Computed values

When In6Ga3Sn [R32] is calculated with r2SCAN, the nearest neighbours (In–Ga) is 2.84 Å and the nearest neighbours (In–Sn) is 3.02 Å.
When SrMg9Ga3 [C2/m] is calculated with r2SCAN, the nearest neighbours (Mg–Ga) is 2.86 Å, the nearest neighbours (Mg–Mg) is 2.96 Å and the nearest neighbours (Sr–Mg) is 3.53 Å.